Computed values

Hf1 Se8 Ta2 Zr1 (C2/m); vdW-DF-cx (remark: doubtful: it includes the strain energy of another functional's geometry); enthalpy of formation -1.07 eV atom⁻¹
Cs1 Cu3 S1 Se1 (P3m1); r2SCAN+SOC; enthalpy of formation -0.58 eV atom⁻¹
Ta3Hg (Pm-3n); RPA@r2SCAN (remark: doubtful: it includes the strain energy of another functional's geometry); enthalpy of formation 0.23 eV atom⁻¹
Mo1 W2 (Cmmm); HSE06 hybrid DFT; enthalpy of formation -0.01 eV atom⁻¹
S5 Ti4 (I4/m); DFT (PBEsol); enthalpy of formation -1.49 eV atom⁻¹
Al2 Ga1 In1 Zn1 (I4mm); SCAN (remark: doubtful: it includes the strain energy of another functional's geometry); enthalpy of formation 0.05 eV atom⁻¹
SrZnPd4 (Cmmm); r2SCAN meta-GGA; enthalpy of formation -0.57 eV atom⁻¹
Sr4SeTeS2 (Cmmm); r2SCAN+rVV10; enthalpy of formation -2.32 eV atom⁻¹
C4 Mo1 W3 (Amm2); r2SCAN meta-GGA; enthalpy of formation -0.23 eV atom⁻¹
Ag1 Cu1 (Fd-3m); PET-OMAD-S (machine-learned potential); enthalpy of formation 0.13 eV atom⁻¹
In5Sn (C2/m); HSE06 hybrid DFT; enthalpy of formation 0.02 eV atom⁻¹
BaSr2Mg2O5 (C2/m); DFT (PBEsol); enthalpy of formation -2.53 eV atom⁻¹
Au1 Co1 P2 Sr2 (P-6m2); r2SCAN meta-GGA; enthalpy of formation -0.82 eV atom⁻¹
Cd1 O5 Sr4 (I4/mmm); r2SCAN+D4; enthalpy of formation -2.66 eV atom⁻¹
Mg3Y6Al2In (Immm); vdW-DF2 (remark: doubtful: it includes the strain energy of another functional's geometry); enthalpy of formation -0.30 eV atom⁻¹
Cd2 Mg2 S1 Se3 (P3m1); PET-MAD-S 1.6+D3(BJ) (machine-learned potential); enthalpy of formation -1.14 eV atom⁻¹